- clean molybdenum (110) surface, reaction MoCl5 → MoCl5* (between the inhibitors) at a full inhibitor layer of hexanethiol (bound by HexSH → C6H13S* + ½ H2; 5.9 per nm²), less one molecule per cell,, at a gas pressure of 10 Pa, in a 1.54 nm² simulation cell: transition-state theory on rev-vdW-DF2//r²SCAN+rVV10 (remark: not checked against measurements; from a constrained structure, not a true saddle; its electronic state is in doubt; the inhibitors move aside, over an unknown barrier; the reference layer relaxed to a lower form; the top may be a constrained point on the way into the layer; with estimated vibrations) log10 of the reverse rate constant in s⁻¹ (400 °C) -10.4
- bare Cu(100), reaction Ru(tmm)(CO)3 → Ru(tmm)(CO)2* + CO* (Ru(tmm)(CO)3 = tricarbonyl(trimethylenemethane)ruthenium) at a full inhibitor layer of aniline (bound by aniline → C6H6N* + ½ H2; 3.9 per nm²), 1.01 nm² cell: rev-vdW-DF2//r²SCAN+rVV10 (remark: not checked against measurements; a surface atom is drawn up, over an unknown barrier) reaction energy (from the separated reactants to the adsorbed products) 1.91 eV
- amorphous HfO<sub>2</sub> surface with an OH density of 6.7 nm⁻², reaction O-H* + HfCl4 → O-HfCl3* + HCl at a full inhibitor layer of methanethiol (bound by MeSH + OH* → CH3S* + H2O; 3.3 per nm²), at a gas pressure of 10 Pa, in a 1.19 nm² simulation cell: transition-state theory on rev-vdW-DF2//r²SCAN+rVV10 (remark: not checked against measurements; one patch of a glass that a learned potential made; with estimated vibrations) Arrhenius activation energy of the reaction from the adsorbed state (250 °C) 0.55 eV, log10 of the rate constant of the reaction from the adsorbed state in s⁻¹ (250 °C) 7.8, log10 of the reverse rate constant in s⁻¹ (250 °C) 6.7, Arrhenius activation energy of desorption of the gaseous product (250 °C) 0.34 eV, log10 of the rate constant of desorption of the gaseous product in s⁻¹ (250 °C) 10.9, log10 of the reaction probability per collision (250 °C) 0.0
- bare NiSi(010), in the setting Pnma, whose b is the shortest axis, reaction Ru(EtCp)2 → C14H17Ru* + H* (by C-H scission; Ru(EtCp)2 = bis(ethylcyclopentadienyl)ruthenium), 1.13 nm² cell: r²SCAN+rVV10 (remark: crowded by its periodic images; the slab has a lower form) Bader charge of the reacting Ni atom at the transition state -0.13 e, Bader charge of the reacting C atom at the transition state -0.20 e, Bader charge of the reacting H atom at the transition state -0.03 e
- bare TiN(100), reaction [C4H10Si]H* + MoCl5 → [C4H10Si]MoCl4* + HCl at a full inhibitor layer of butylsilane (bound by SiH3(nBu) → SiC4H11* + ½ H2; 5.6 per nm²), less one molecule per cell,, 1.78 nm² cell: optB88-vdW//r²SCAN+rVV10 (remark: not checked against measurements; other bonds change too) reaction energy (from the separated reactants to the separated products) 0.57 eV
- hydroxylated wurtzite ZnO(0001), with 5.6 bridging OH per nm², reaction O-H* + HfCl4 → O-HfCl3* + HCl at a full inhibitor layer of butanethiol (bound by BuSH + OH* → C4H9S* + H2O; 5.5 per nm²), less one molecule per cell,, 1.44 nm² cell, gas at 10 Pa: transition-state theory on ωB97M-V//r²SCAN+rVV10 (remark: not checked against measurements; from a constrained structure, not a true saddle; other bonds change too; the polar slab has an unscreened field; the top may be a constrained point on the way into the layer; with estimated vibrations) log10 of the net rate per site in s⁻¹, ignoring competing reactions (150 °C) 2.2, log10 of the net rate per site in s⁻¹, ignoring competing reactions (250 °C) 1.6, log10 of the net rate per site in s⁻¹, ignoring competing reactions (350 °C) 1.2
- clean tungsten (110) surface, reaction C5H15N2Si* → CH3* + C4H12N2Si* at a full inhibitor layer of tris(dimethylamino)(methyl)silane (bound by SiMe(NMe2)3 → SiC5H15N2* + C2H6N*; 1.3 per nm²), slab cell with a surface area of 1.48 nm²: r²SCAN+rVV10 (remark: this method missed its lab check on layers' densities and losses; the products may lie far above their lowest places) reaction energy (to the adsorbed products) 1.14 eV
- bare TaN(100) (cubic, distorted), tetrakis(dimethylamido)hafnium adsorbed on a full inhibitor layer of ethanol (bound by EtOH → C2H5O* + ½ H2; 7.8 per nm²), at a gas pressure of 10 Pa, in a 1.54 nm² simulation cell: transition-state theory on optB88-vdW//r²SCAN+rVV10 (remark: not checked against measurements; its electronic state is in doubt; the ideal slab's distortion is peculiar to this cell; with estimated vibrations) log10 of the equilibrium fractional coverage by the intact molecule, ignoring reactions (250 °C) -8.6
- dehydrated surface of amorphous SiO<sub>2</sub> bearing strained, exposed Si centers and 1.4 free OH groups per square nanometer, reaction [C4H9S]* + Ru(EtCp)2 → EtCp* + [C4H9S]Ru(EtCp) (Ru(EtCp)2 = bis(ethylcyclopentadienyl)ruthenium) at a full inhibitor layer of butanethiol (bound by BuSH → C4H9S* + H*; 0.7 per nm²), slab cell with a surface area of 1.45 nm²: ωB97M-V//r²SCAN+rVV10 (remark: not checked against measurements; from a constrained structure, not a true saddle; one patch of a glass that a learned potential made; the slab has a lower form) transition-state energy (relative to the separated reactants) 2.39 eV, activation barrier (from the adsorbed state) 3.46 eV
- Si(100)-(2×1), with one H on each dimer atom, carrying the product of Mo(MeCp)(CO)2(NO) → Mo(MeCp)(CO)(NO)* + CO, H2 adsorbed, slab cell with a surface area of 1.18 nm²: HSE06-D3(BJ)//r²SCAN+rVV10 (remark: not checked against measurements) molecular adsorption energy (negative if bound) -0.08 eV
- bare Ru(0001), reaction [C7H7N]H* + Ru(EtCp)2 → [C7H7N]Ru(EtCp)* + EtCpH (Ru(EtCp)2 = bis(ethylcyclopentadienyl)ruthenium) at a full inhibitor layer of p-toluidine (bound by toluidine → C7H8N* + ½ H2; 1.9 per nm²), 1.57 nm² cell: r²SCAN+rVV10 Bader charge of the reacting N atom at the transition state -1.23 e, Bader charge of the reacting H atom at the transition state 0.21 e, Bader charge of the reacting Ru atom at the transition state 0.83 e, Bader charge of the reacting C atom at the transition state -0.10 e
- AlN(0001), with NH2 on three in four of the top Al atoms and NH3 on the rest, carrying the product of N-H* + Ru(dmpd)2 → N-Ru(dmpd)* + Hdmpd, H2 adsorbed, at a gas pressure of 10 Pa, in a 1.00 nm² simulation cell: transition-state theory on rev-vdW-DF2//r²SCAN+rVV10 (remark: not checked against measurements; the polar slab has an unscreened field; the precursor's own reaction is doubtful; the reference surface relaxed to a lower form) log10 of the equilibrium fractional coverage by the intact molecule, ignoring reactions (250 °C) -6.7
- β-Si3N4(0001) with 6.0 OH and 6.0 NH per nm², carrying the product of O-H* + Mo(NtBu)2(NMe2)2 → O-Mo(NtBu)2(NMe2)* + HNMe2, reaction Mo(NtBu)2(NMe2)* + H2 → MoH(NtBu)2* + HNMe2, slab cell with a surface area of 1.50 nm²: ωB97M-V//r²SCAN+rVV10 (remark: not checked against measurements; the adsorbed and transition states count from slightly different forms of the surface; the precursor's own reaction is doubtful; the reference surface relaxed to a lower form; the slab has a lower form) activation barrier (from the adsorbed state) 1.57 eV
- hydroxylated hexagonal La2O3(0001), with 10.0 OH per nm², reaction [C6H5N]H* + Hf(NMe2)4 → [C6H5N]Hf(NMe2)3* + HNMe2 (Hf(NMe2)4 = tetrakis(dimethylamido)hafnium) at a full inhibitor layer of aniline (bound by aniline + OH* → C6H6N* + H2O; 3.3 per nm²), 1.20 nm² cell: r²SCAN+rVV10 (remark: not checked against measurements; a higher saddle may lie on the way; an unconfirmed saddle; other bonds change too; the slab has a lower form; the surface has many forms, and lower ones may exist; the true top may be higher) transition-state energy (relative to the separated reactants) 0.79 eV, activation barrier (from the adsorbed state) 1.58 eV
- amorphous Al2O3 with 7.2 OH per nm², MoCl5 adsorbed on a full inhibitor layer of 1,2-ethanedithiol (bound by ethanedithiol + OH* → C2H5S2* + H2O; 2.7 per nm²), 1.11 nm² cell: r²SCAN+rVV10 (remark: one patch of a glass that a learned potential made; the reference layer relaxed to a lower form; the slab has a lower form) shortest distance from the molecule's Mo to an inhibitor's S 2.53 Å, height of the precursor's Mo above the undisturbed layer's top heavy atom 0.3 Å, net Bader charge of the adsorbed molecule -0.34 e
- clean tantalum (110) surface, reaction HfCl4 → HfCl3* + Cl* at a full inhibitor layer of aniline (bound by aniline → C6H6N* + ½ H2; 2.4 per nm²), slab cell with a surface area of 1.23 nm²: rev-vdW-DF2//r²SCAN+rVV10 (remark: not checked against measurements) reaction energy (from the separated reactants to the adsorbed products) -0.62 eV